DFT results

PBEsol run on RhTiSi, slab model of the (100) surface, about 12 Å thick, with niobium in place of the outermost titanium finished: work function = 3.4 eV